Task: estimate the DFT-LDA result for trigonal Ga3B3N5P (P3m1, No. 156) (remark: doubtful).
Answer: DOS near EF (about ±0.4 eV) 0.122 states/eV per atom